Computed values

formula  symmetry  case  method  remark  result
TaC  Fm-3m, cubic  freestanding nanowire (growth direction [110], diameter 1.04 nm), 24 atoms/cell, cell formula Ta₁₂C₁₂, 300 K, I ∥ wire axis  PBEsol on rescaled r2SCAN geometries  not checked against measurements  ballistic conductance 6.76 G₀; ballistic conductance per unit area 0.626 ×10¹⁵ S/m²; conductance per unit cross section relative to bulk in the ballistic limit 0.578; conductivity ratio σ/σ_bulk assuming equal, constant relaxation times 0.217
Os₂Al₃  I4/mmm, tetragonal  freestanding nanowire (growth direction [100], diameter 1.5 nm), 40 atoms/cell, cell formula Al₂₄Os₁₆, 300 K, I ∥ wire axis  PBEsol + non-self-consistent spin-orbit coupling on rescaled r2SCAN geometries  not checked against measurements; functionals differ widely on its moments; its moments gain little, and may vanish with more k-points  ballistic conductance for a Fermi level shift of -0.2 eV 14.2 G₀; ballistic conductance for a Fermi level shift of -0.1 eV 13.3 G₀; ballistic conductance for a Fermi level shift of +0.1 eV 12.9 G₀; ballistic conductance for a Fermi level shift of +0.2 eV 13.3 G₀
Pd₂Al₃  P-3m1, trigonal  freestanding nanowire (growth direction [0001], diameter 0.44 nm), 5 atoms/cell, cell formula Al₃Pd₂, 300 K, I ∥ wire axis  RPBE on rescaled r2SCAN geometries  not checked against measurements  ballistic conductance 1.32 G₀; ballistic conductance per unit area 0.645 ×10¹⁵ S/m²; conductance per unit cross section relative to bulk in the ballistic limit 1.41; conductivity ratio σ/σ_bulk assuming equal, constant relaxation times 1.09
Mo₃Al  Pm-3n, cubic  freestanding nanowire (growth direction [100], diameter 0.97 nm), 24 atoms/cell, cell formula Al₆Mo₁₈, 300 K, I ∥ wire axis  r2SCAN  not checked against measurements; magnetic here, unlike the bulk, perhaps spuriously; functionals differ widely on its moments  ballistic conductance for a Fermi level shift of -0.2 eV 6.29 G₀; ballistic conductance for a Fermi level shift of -0.1 eV 5.91 G₀; ballistic conductance for a Fermi level shift of +0.1 eV 4.97 G₀; ballistic conductance for a Fermi level shift of +0.2 eV 6.00 G₀